Simulation summary

| compound | symmetry | system | method | remark | work function φ [eV] |
|---|---|---|---|---|---|
| tetragonal SrCuIn3 | I4mm | (100) facet, t_film = 9.0 Å | HSE06 hybrid DFT | - | 3.56 |
| tetragonal Ag2Al | P4/nmm | (100) facet, t_film = 7.1 Å | r2SCAN+SOC | - | 3.94 |
| hexagonal Cr4ZnC2P | P-6m2 | (11-20) facet, t_film = 5.7 Å | HISS | doubtful | 4.57 |
| rhombohedral TaNiSi | R-3m | (10-11) facet, t_film = 6.6 Å | r2SCAN meta-GGA | - | 4.76 |
| rhombohedral Mg2YPd4Al | R-3m | (11-20) facet, t_film = 11.3 Å | HSE06 hybrid DFT | - | 3.88 |
| tetragonal Ti2Co | I4/mcm | (100) facet, t_film = 11.6 Å | SCAN+rVV10 | - | 3.10 |
| MoRu2 | - | (0001) surface slab, ca. 13 Å thick, outermost ruthenium exchanged for cobalt | HSE12s | doubtful | 3.60 |
| tetragonal WRu5Al4 | P4/mmm | (101) facet, t_film = 11.7 Å | mBEEF | - | 4.06 |